DFT results

## Pt<sub>6</sub>AgAu in P4/mmm, no. 123, biaxial ε<sub>∥</sub> = -1.5%, (001) plane
r²SCAN results
volume: 15.6 Å³ per atom

## Sr<sub>2</sub>Pd<sub>3</sub>AuBi<sub>4</sub> in P-4m2, no. 115
HSE results
volume: 26.0 Å³ per atom